SevenNet-0 (machine-learned potential) run on AuCr4GaS8 [No. 216], Zn-on-Au substitution, 1 in 4 (remark: not the ground state) finished: substitution energy = -1.21 eV
SCAN+rVV10 run on NaBaScSi2O7 [No. 11], H-on-O substitution (site 1 of 5), 1 in 14 (remark: doubtful: it includes the strain energy of another functional's geometry) finished: substitution energy = 7.15 eV
HSE06 run on HfZr4TiN6 [Pm], B substituting for N (next to 2 Ti and 4 Zr), 1 in 12 finished: substitution energy = 1.93 eV
HSE06 run on Sr3Ag2Zn2P4 [No. 164], Te-on-P substitution (3-fold site), 1 in 12 finished: substitution energy = 0.54 eV
r2SCAN+D3(BJ) run on Sr2LaTaO6 [P21/c], Ba substituting for La, 1 in 4 finished: substitution energy = 4.70 eV
optB88-vdW run on RhIn5 [No. 51], Pb-on-In substitution (site 2 of 4), 1 in 20 (remark: doubtful: it includes the strain energy of another functional's geometry) finished: substitution energy = 0.12 eV
optB86b-vdW run on SrB2PtO6 [No. 148], Ga-on-B substitution, 1 in 8 (remark: doubtful: it includes the strain energy of another functional's geometry) finished: substitution energy = 2.53 eV
SevenNet-l3i5 (machine-learned potential) run on FeMnAl2 [No. 123], Ru-on-Fe substitution, 1 in 8 finished: substitution energy = -0.39 eV
r2SCAN+SOC run on ZrCuAl2 [No. 12], Ta-on-Zr substitution (16-fold site), 1 in 9 (remark: doubtful: it includes the strain energy of another functional's geometry) finished: substitution energy = 0.83 eV
r2SCAN run on Nb5As4 [No. 87], Cr-on-Nb substitution (12-fold site), 1 in 15 (remark: doubtful: a missing or small moment may come from starting with too little spin, or none) finished: substitution energy = 1.27 eV
MACE-MPA-0 (machine-learned potential) run on FeCo6Ge [No. 187], Ga-on-Co substitution (site 1 of 2), 1 in 18 finished: substitution energy = -0.26 eV
LDA run on BiGaO3 [No. 148], S-on-O substitution, 1 in 24 (remark: doubtful: it relaxed to a cell whose proportions differ from the given one's by over 8%) finished: substitution energy = 2.28 eV
LDA run on In5Ga3TeSe7 [P3m1], Al substituting for In (site 5 of 5), 1 in 15 (remark: doubtful: it includes the strain energy of another functional's geometry) finished: substitution energy = -0.54 eV
r2SCAN run on SrWO4 [C2/c], K substituting for Sr, 1 in 4 finished: substitution energy = 5.93 eV
r2SCAN run on Ag3Cu3Al [R3m], In substituting for Ag (site 3 of 3), 1 in 12 finished: substitution energy = -0.21 eV
rVV10 run on Ta2WVS8 [No. 156], As-on-S substitution (site 6 of 8), 1 in 24 finished: substitution energy = 2.10 eV
r2SCAN+D3(BJ)+SOC run on HfZr2PtTe8 [No. 156], Sb-on-Te substitution (site 3 of 8), 1 in 32 (remark: doubtful: it includes the strain energy of another functional's geometry) finished: substitution energy = 1.40 eV
PBEsol run on ZrNi3S3 [No. 148], Al-on-Ni substitution, 1 in 12 finished: substitution energy = 0.05 eV
MS1 run on Rb2PdI2Br4 [I4/mmm], Cl substituting for Br, 1 in 16 (remark: doubtful: it includes the strain energy of another functional's geometry) finished: substitution energy = -0.24 eV
r2SCAN run on Ta2Mo [No. 12], W-on-Mo substitution, 1 in 12 finished: substitution energy = 0.20 eV
HSE06 run on 4H-silicon carbide, S-on-C substitution (site 1 of 2), 1 in 16 (remark: doubtful: it includes the strain energy of another functional's geometry) finished: substitution energy = 2.96 eV
r2SCAN run on Ba4BiSe2 [No. 141], La-on-Ba substitution, 1 in 16 finished: substitution energy = 0.78 eV
MACE-MPA-0+D3(BJ) (machine-learned potential) run on tungstenite (tungsten disulfide) [No. 194], Si-on-W substitution, 1 in 8 finished: substitution energy = 2.87 eV
r2SCAN run on AgAl3As2Te2 [No. 115], Cu-on-Ag substitution, 1 in 4 finished: substitution energy = 0.05 eV
SevenNet-0 (machine-learned potential) run on Li2CaMgCl6 [R3], Zn substituting for Ca, 1 in 4 finished: substitution energy = 4.17 eV
PBEsol run on tetragonal iron disilicide, Mo-on-Si substitution, 1 in 16 finished: substitution energy = 1.92 eV
SevenNet-l3i5 (machine-learned potential) run on ZnInSn [No. 216], Al-on-Zn substitution, 1 in 8 finished: substitution energy = 0.05 eV
r2SCAN run on chalcopyrite copper indium sulfide, Ag-on-In substitution, 1 in 8 finished: substitution energy = 1.77 eV
HSE06 run on BaZnGa [No. 187], Si-on-Ga substitution, 1 in 8 (remark: doubtful: it includes the strain energy of another functional's geometry) finished: substitution energy = -0.27 eV
HSE06 run on Y2Pd6P3 [P31m], S substituting for P, 1 in 9 finished: substitution energy = 0.54 eV
HSE06 run on BaAu4Bi [No. 216], Ga-on-Au substitution, 1 in 16 finished: substitution energy = 0.05 eV
HSE06 run on Sr2CaO3 [No. 70], Sb-on-Ca substitution, 1 in 4 (remark: doubtful: it includes the strain energy of another functional's geometry) finished: substitution energy = 6.82 eV